With PBEsol, we obtain for the point defect W_Ta in ordered Ta0.5Nb0.5NiAl2 (Cm) (site fraction 1/4) a substitution energy of 0.4 eV. With r2SCAN, we obtain for Ge3O4 (010) (Pbam) (film 16.7 angstroms in thickness) an ionization energy of 5.9 eV. Calculations on the (100) surface of CoNi2 (C2/c) (8.0 Å film) with r2SCAN yield a density of states within about 0.2 eV of the Fermi level of 1.013 states/eV per atom, a spin polarisation near the Fermi level of -69.10 % and a largest spin moment on one atom of 2.047 μB. Calculations on the (110) surface of TiAu3Zn2 (P4/mmm) (4.3 Å film) with WC yield a density of states within about 0.2 eV of the Fermi level of 0.613 states/eV per atom, a spin polarisation near the Fermi level of 12.16 % and a largest spin moment on one atom of 1.236 μB. Calculations on the point defect Al_N^× in Y9Al3N2 (P-3m1) (28 atoms/cell) with PBEsol yield a density of states within about 0.4 eV of the Fermi level of 0.682 states/eV per atom. Calculations on Ru5Rh (010) (Cm) (film 8.1 angstroms in thickness) with PBEsol yield a density of states within about 0.2 eV of the Fermi level of 1.481 states/eV per atom. Calculations on Na2YTlBr6 (R3) with DD-RSH-CAM yield a calculated widest gap near the Fermi level of 6.427 eV and a calculated gap between filled and empty levels of 6.427 eV. With r2SCAN, we obtain for TaW2Mo5 (I4/mmm) a volume of 16 Å³/atom. With rSCAN, we obtain for In2Hf2O7 (C2/m) (remark: doubtful: it includes the strain energy of another functional's geometry) a formation energy of -2.8 eV/atom. With PBEsol, we obtain for Mn3Zn2Ga2 (C2/m) a lattice constant a of 8.995 Å, a lattice constant b of 3.498 Å, a lattice constant c of 5.874 Å, a density of 7.857 g/cm³, a mean distance to the nearest neighbour of 2.536 Å and a β of the conventional cell of 95.84 °. With PET-OMAD-S (machine-learned potential), we obtain for Zn6Te5S (P31m) a shear modulus (Hill average) of 24.02 GPa, a Young's modulus (Hill average) of 62.48 GPa, a highest zone-centre vibration of the computed cell of 290.7 cm⁻¹, an energy of mixing from ZnTe and ZnS in the P63mc structure of 19.28 meV/atom, a Poisson's ratio (Hill average) of 0.301 and a longitudinal speed of sound in a polycrystal of 3.887 km/s. With r2SCAN, we obtain for Zr substituting for Ta in TaW7 (Pm-3) (1 in 8) a lattice constant a of 5.085 Å, a mean distance from the doped site to its 12 nearest neighbours of 2.875 Å and a change in volume per atom of 0.291 %.